Calculated properties

Na2Li2MgZnTe4 (space group Cm) / PBEsol / longitudinal speed of sound in a polycrystal 3.273 km/s / transverse speed of sound in a polycrystal 1.823 km/s / elastic Debye temperature 202.6 K
Rb3TeF (space group Pm-3m) / B3PW91 / longitudinal speed of sound in a polycrystal 2.941 km/s / transverse speed of sound in a polycrystal 1.734 km/s / elastic Debye temperature 175.2 K
Hf4AuS8 (space group F-43m) / PET-OMat-S (machine-learned potential) / longitudinal speed of sound in a polycrystal 3.798 km/s / transverse speed of sound in a polycrystal 1.828 km/s / elastic Debye temperature 216.8 K
Rh2MnSb (space group I4/mmm) / PBEsol / longitudinal speed of sound in a polycrystal 5.298 km/s / transverse speed of sound in a polycrystal 2.674 km/s / elastic Debye temperature 363.0 K
AlCoTaLi (space group F-43m) / HSE06 / longitudinal speed of sound in a polycrystal 6.052 km/s / transverse speed of sound in a polycrystal 3.627 km/s / elastic Debye temperature 512.0 K
ScPd6PbGe (space group P-6) / HSE06 / longitudinal speed of sound in a polycrystal 4.147 km/s / transverse speed of sound in a polycrystal 1.911 km/s / elastic Debye temperature 251.7 K
Zr6FeCo5 (space group Cmmm) / PBEsol / longitudinal speed of sound in a polycrystal 5.097 km/s / transverse speed of sound in a polycrystal 2.400 km/s / elastic Debye temperature 322.3 K
Zr2Te3Se (space group Cm) / r2SCAN / longitudinal speed of sound in a polycrystal 3.634 km/s / transverse speed of sound in a polycrystal 2.072 km/s / elastic Debye temperature 231.5 K
Ga4Al2NP3As2 (space group Pm) / GFN1-xTB (tight binding) / longitudinal speed of sound in a polycrystal 5.383 km/s / transverse speed of sound in a polycrystal 2.975 km/s / elastic Debye temperature 359.6 K
Na3SeH (space group Pm-3m) / HSE06 / longitudinal speed of sound in a polycrystal 4.670 km/s / transverse speed of sound in a polycrystal 2.875 km/s / elastic Debye temperature 358.0 K
Al3Zn3AsP2S3 (space group Cm) / PBEsol / longitudinal speed of sound in a polycrystal 6.122 km/s / transverse speed of sound in a polycrystal 3.354 km/s / elastic Debye temperature 408.5 K
ScRa2SbO6 (space group Fm-3m) / PBEsol / longitudinal speed of sound in a polycrystal 5.724 km/s / transverse speed of sound in a polycrystal 3.355 km/s / elastic Debye temperature 456.7 K
Fe7Mn (space group Cmmm) / PBEsol / longitudinal speed of sound in a polycrystal 6.559 km/s / transverse speed of sound in a polycrystal 3.524 km/s / elastic Debye temperature 530.0 K
IrFeTiHf (space group F-43m) / MACE-MPA-0 (machine-learned potential) / longitudinal speed of sound in a polycrystal 4.529 km/s / transverse speed of sound in a polycrystal 2.271 km/s / elastic Debye temperature 304.1 K
Cu2Sr3BaAs2O2 (space group Pm) / PBEsol / longitudinal speed of sound in a polycrystal 4.407 km/s / transverse speed of sound in a polycrystal 2.539 km/s / elastic Debye temperature 302.2 K
BiInMg (space group F-43m) / PET-OMAD-S (machine-learned potential) / longitudinal speed of sound in a polycrystal 2.488 km/s / transverse speed of sound in a polycrystal 0.859 km/s / elastic Debye temperature 94.90 K